First-principles data

At the r2SCAN+rVV10 level, AgSeS5 in P-1 shows a mean electron mass of 1.20 m_e.